Simulation summary

We ran r²SCAN on Mg2Pd5ZnB2 (P4/mbm) and found that its spectral extent of optical hyperbolicity is 0.00 eV and its mean interband ε″ (800–2500 nm) is 45.
We ran r²SCAN on Ba2Au4In3Ge (P-4m2) and found that its spectral extent of optical hyperbolicity is 0.00 eV and its mean interband ε″ (800–2500 nm) is 42.
We ran r²SCAN on PrCuGa3 (I4mm) and found that its spectral extent of optical hyperbolicity is 0.00 eV and its mean interband ε″ (800–2500 nm) is 39.
We ran r²SCAN on δ′-Ti2N and found that its spectral extent of optical hyperbolicity is 0.00 eV and its mean interband ε″ (800–2500 nm) is 35.
When PdZn2In (Cmcm) is calculated with r²SCAN, the spectral extent of optical hyperbolicity is 0.00 eV and the mean interband ε″ (800–2500 nm) is 39.
When Mg2AgAl (Cmcm) is calculated with r²SCAN, the spectral extent of optical hyperbolicity is 0.00 eV and the mean interband ε″ (800–2500 nm) is 66.
We ran r²SCAN on PtTl2 (I4/mcm) and found that its spectral extent of optical hyperbolicity is 0.00 eV and its mean interband ε″ (800–2500 nm) is 62.
We ran r²SCAN+rVV10 on In3Sn2Bi2 (Immm) and found that its spectral extent of optical hyperbolicity is 0.00 eV and its mean interband ε″ (800–2500 nm) is 63.
When La2AuGa (P4/mmm) is calculated with r²SCAN, the spectral extent of optical hyperbolicity is 0.00 eV and the mean interband ε″ (800–2500 nm) is 37.
We ran r²SCAN on NiPdBi2 (P-3m1) and found that its spectral extent of optical hyperbolicity is 0.00 eV and its mean interband ε″ (800–2500 nm) is 46.
When Mg3HfPt4 (Pmma) is calculated with r²SCAN, the spectral extent of optical hyperbolicity is 0.00 eV and the mean interband ε″ (800–2500 nm) is 44.
We ran r²SCAN on La2RuAgIn (P21/m) and found that its spectral extent of optical hyperbolicity is 0.00 eV and its mean interband ε″ (800–2500 nm) is 40.